DFT results

MFM capacitor at V = 0 (film: Pca21 Hf0.5Zr0.5O2 (001), both electrodes: Mo (110)), 8 cation planes thick, ordered alloy, bcc Mo strained to fit the film, abrupt single-domain model, polarization counted from cubic fluorite, with 1/2 O removed and 1/2 F added for each outermost cation at its top interface, polarized away from the top interface, at the interface that the polarization points toward by r2SCAN+rVV10 (remark: not checked against measurements; the film reconstructed here) => density of atomic contacts across the interface between film-side Zr and electrode-side Mo 13.9 per nm², smallest interatomic separation between film-side Zr and electrode-side Mo 2.79 angstrom, mean contact distance d(Zr_film–Mo_electrode) 3.18 angstrom
orthorhombic (Pca2_1) Hf0.5Zr0.5O2(111) ferroelectric capacitor with N-terminated MoN(0001) electrodes at zero bias, 6 cation planes thick, ordered alloy, NiAs-type MoN strained to fit the film, abrupt single-domain model, polarization counted from cubic fluorite, at the interface that the polarization points away from by r2SCAN+rVV10 (remark: not checked against measurements; the electrode is strained by up to 5.4%; an electrode reconstructed) => density of atomic contacts across the interface between film-side Zr and electrode-side Mo 4.4 per nm², smallest interatomic separation between film-side Zr and electrode-side Mo 3.86 angstrom, mean contact distance d(Zr_film–Mo_electrode) 3.86 angstrom